TiC(001)/In(101) interface | r²SCAN+rVV10 | work of separation 1.75 J m-2 | Wad (capped at 2γ_metal) 1.03 J m-2 | equilibrium contact angle 0 deg | interface spacing 2.34 Å
MoO3(100)/RbBr(100) junction | r²SCAN+rVV10 | work of separation 0.160 J m-2 | shortest interfacial contact distance 2.96 Å | dipole-induced potential shift at the interface 0.855 eV